Computed values

Formula & Space group & Theory & Result \\
\hline
LaBiO4 & No. 15 & r2SCAN+rVV10 & crystal density 7.93 g cm⁻³; energy above the convex hull of competing phases 40 meV per atom; cohesion energy 5.22 eV atom⁻¹ \\
CaScB3O7 & No. 35 & r2SCAN & high-frequency dielectric constant ε_∞ (r2SCAN) 3.46 \\